Calculations on MgCdSn2O6 (R3) (-0.75% biaxial strain in the (10-10) plane) with PBEsol+D3 yield a hole mass (harmonic mean over directions) of 2.164 m_e. With r²SCAN, we obtain for Li<sub>8</sub>HfO<sub>6</sub> (R-3) a hole mass (harmonic mean over directions) of 1.298 m_e. Calculations on InGa<sub>3</sub>Al<sub>3</sub>N<sub>7</sub> (Cm) with rSCAN (remark: doubtful) yield a hole mass (harmonic mean over directions) of 0.689 m_e. Calculations on InGa3P4 (R3m) (+2.4% uniaxial strain along [1-100], other dimensions held) with PBE yield a hole mass (harmonic mean over directions) of 0.184 m_e, an energy relative to the unstrained cell of 4.910 meV/atom and a uniaxial stress, positive in tension of 3.049 GPa. With PW91, we obtain for a sheet of CdF2 (+2% biaxial strain in its plane) (remark: doubtful) a hole mass (harmonic mean over directions) of 3.594 m_e. With PBE, we obtain for GeSi2O6 (C2) (+1.2% uniaxial strain along [100]) (remark: doubtful) a hole mass (harmonic mean over directions) of 3.485 m_e. Calculations on In<sub>2</sub>GaSc<sub>3</sub>N<sub>6</sub> (Cm) with PBEsol yield a hole mass (harmonic mean over directions) of 0.842 m_e. With LDA, we obtain for ordered ZnSe<sub>0.5</sub>Te<sub>0.5</sub> (P3m1) a hole mass (harmonic mean over directions) of 0.206 m_e, a shear modulus (Hill average) of 27.93 GPa, a Young's modulus (Hill average) of 72.87 GPa, an elastic constant C11 of 101.5 GPa and an elastic constant C12 of 45.94 GPa. Calculations on MgSnO<sub>2</sub> (P2<sub>1</sub>/m) (uniaxially strained by +1% along [010]) with PBEsol yield a hole mass (harmonic mean over directions) of 1.203 m_e, an energy relative to the unstrained cell of 0.128 meV/atom and a uniaxial stress, positive in tension of 0.437 GPa. With PBEsol, we obtain for Al8As7Bi (Pmm2) (remark: doubtful) a hole mass (harmonic mean over directions) of 0.216 m_e. With PBEsol, we obtain for ordered Sn<sub>0.1</sub>Ge<sub>0.1</sub>Si<sub>0.8</sub>C (Pm) a hole mass (harmonic mean over directions) of 0.604 m_e. With PBE+D3(BJ), we obtain for orthorhombic ReMo2TaS8 (Pmm2) (+1% biaxial strain in the (010) plane) a hole mass (harmonic mean over directions) of 0.679 m_e, an energy relative to the unstrained cell of 2.764 meV/atom and a mean in-plane stress, positive in tension of 2.681 GPa. Calculations on MgGeO<sub>3</sub> (C2/m) ((001) biaxial strain, ε = +1%) with PBEsol yield a hole mass (harmonic mean over directions) of 2.916 m_e, an energy relative to the unstrained cell of 1.604 meV/atom and a mean in-plane stress, positive in tension of 2.647 GPa. With rev-vdW-DF2, we obtain for a two-dimensional (2D) nanosheet of ordered Sn<sub>0.5</sub>Ge<sub>0.5</sub>Se<sub>0.25</sub>Te<sub>0.75</sub> (in-plane ε<sub>xx</sub> = ε<sub>yy</sub> = +1.6%) a hole mass (harmonic mean over directions) of 0.155 m_e, an energy relative to the unstrained cell of 3.492 meV/atom and a mean in-plane stress, positive in tension of 1.452 N/m. Calculations on PbCdS2 (P3m1) with GLLB-SC (remark: doubtful) yield a hole mass (harmonic mean over directions) of 0.787 m_e. With PBE, we obtain for La<sub>2</sub>SSe<sub>2</sub> (P-6m2) a hole mass (harmonic mean over directions) of 0.450 m_e. Calculations on Al4PAsSb2 (Cm) with PBEsol (remark: doubtful) yield a hole mass (harmonic mean over directions) of 0.222 m_e. Calculations on cubic perovskite LaAlO<sub>3</sub> with PBE (remark: doubtful) yield a hole mass (harmonic mean over directions) of 0.917 m_e. Calculations on ordered Mg<sub>0.5</sub>Zn<sub>0.5</sub>Se<sub>0.5</sub>Te<sub>0.5</sub> (Pmm2) ((001) biaxial strain, ε = +0.5%) with WC yield a hole mass (harmonic mean over directions) of 0.316 m_e, an energy relative to the unstrained cell of 0.207 meV/atom and a mean in-plane stress, positive in tension of 0.250 GPa. With SCAN, we obtain for a sheet of AuCl (+0.5% biaxial strain in its plane) (remark: doubtful) a hole mass (harmonic mean over directions) of 0.498 m_e. With r2SCAN+rVV10, we obtain for Cd<sub>2</sub>Bi<sub>2</sub>Se<sub>5</sub> (P-3m1) a hole mass (harmonic mean over directions) of 0.412 m_e. With mBJ, we obtain for Li<sub>2</sub>CdSnS<sub>4</sub> (Pmn2<sub>1</sub>) ((010) biaxial strain, ε = -1.5%) a hole mass (harmonic mean over directions) of 0.896 m_e. With r²SCAN, we obtain for PbHg2Zn2S5 (Imm2) (on the lattice of CdHg2Zn2S5) a hole mass (harmonic mean over directions) of 7.809 m_e. Calculations on K<sub>4</sub>CuAgP<sub>2</sub> (C2/m) with PBE yield a hole mass (harmonic mean over directions) of 1.959 m_e.